{"compound": "TaWO4", "system": "(100)-oriented slab, ~8 Å thick ({001} of the parent tetragonal lattice)", "method": "DFT (PBEsol)", "work function [eV]": 3.37}
{"compound": "NbNiAl2", "space_group": "No. 123", "system": "(110) surface, 10.1 Å thin film", "method": "DFT (PBEsol)", "work function [eV]": 4.40}
{"compound": "LiNi2Si", "system": "(110)-oriented slab, thickness t ≈ 10 Å", "method": "DFT (r2SCAN)", "work function [eV]": 4.02}
{"compound": "Cr4AlGeC2", "space_group": "No. 187", "system": "(11-20) surface, 5.7 Å thin film", "method": "hybrid DFT (HSE06)", "remark": "doubtful", "work function [eV]": 4.09}
{"compound": "NiCu8", "space_group": "I4/mmm", "system": "(001) surface, 3.6 Å film", "method": "N12", "work function [eV]": 4.38}
{"compound": "La3RhAu", "system": "(110) film, about 12 Å thick (on the ordered crystal's own axes)", "method": "hybrid DFT (HSE06)", "work function [eV]": 2.82}
{"compound": "MoCoNi2Si5", "space_group": "No. 44", "system": "(010) surface, 7.6 Å thin film", "method": "DFT (LDA)", "work function [eV]": 4.61}
{"compound": "TaNbWSi6", "space_group": "No. 42", "system": "(010) surface, 8.0 Å thin film", "method": "DFT (r2SCAN)", "work function [eV]": 4.32}
{"compound": "Ca2Rh", "space_group": "No. 225", "system": "(111) surface, 7.9 Å thin film", "method": "optB86b-vdW", "work function [eV]": 2.78}
{"compound": "Nb2W2Mo", "space_group": "Fmm2", "system": "(110) surface, 9.1 Å film", "method": "DFT (PBEsol)", "work function [eV]": 4.09}
{"compound": "Ca2YAu2AgIn3", "space_group": "No. 38", "system": "(010) surface, 6.8 Å thin film", "method": "MGGAC", "work function [eV]": 3.09}
{"compound": "RuCo4Ni", "space_group": "No. 38", "system": "(110) surface, 6.4 Å thin film", "method": "DFT (PBEsol)", "work function [eV]": 4.74}
{"compound": "Zr2Co2Al", "space_group": "Immm", "system": "(010) surface, 15.6 Å film", "method": "DFT (PBEsol)", "work function [eV]": 4.30}
{"compound": "Ag2Te2S", "space_group": "No. 12", "system": "(010) surface, 6.4 Å thin film", "method": "hybrid DFT (HSE06)", "work function [eV]": 5.12}
{"compound": "CaY2Cu", "space_group": "No. 123", "system": "(110) surface, 7.4 Å thin film", "method": "HSEsol+SOC", "work function [eV]": 3.00}
{"compound": "Y3Au2Zn", "space_group": "P4/mmm", "system": "(110) surface, 10.1 Å film", "method": "DFT (PBEsol)", "work function [eV]": 3.45}